1. CuCd4PS3 (P3m1): HSE06 calculated lowest direct bandgap 0.15 eV, crystallographic density D_x 5.06 g/cc, formation energy ΔE_cp relative to the most competing phases 18 meV per atom
2. monoclinic Hg₃Zn₂P₂O₈ (No. 14): HSE06 calculated lowest direct bandgap 3.51 eV